Compound  System  Method  Remark  Result
Ir(cyclo[CCHCHCHCH])(cod)* → Ir(cod)* + cyclo[CCHCHCHCH]* on Ir(111)  cod: 1,5-cyclooctadiene  harmonic transition-state theory on rev-vdW-DF2  this method missed its lab check on barriers; an adsorbate's ring lies on the surface, and has nearly left its metal; the saddle has no imaginary mode on a rigid slab  log10 of the forward rate coefficient in s⁻¹ at 200 °C 6.7; log10 of the forward rate coefficient in s⁻¹ at 300 °C 7.9; log10 of the forward rate coefficient in s⁻¹ at 400 °C 8.7
the reaction HCOOH* → CHOH* + O* on Rh(211) precovered with 1.7 (Cp) per nm²  1.78 nm² cell  harmonic transition-state theory on rev-vdW-DF2  this method missed its lab check on clean surfaces' barriers; the barrier may be too high, as the path starts above the reactants' lowest state; the search may have missed a lower arrangement of the layer  log10 of the forward rate coefficient in s⁻¹ at 200 °C 0.5; log10 of the forward rate coefficient in s⁻¹ at 300 °C 2.5; log10 of the forward rate coefficient in s⁻¹ at 400 °C 3.9; 300 °C reverse rate constant per site at unit coverages, log10(k/s⁻¹) 0.3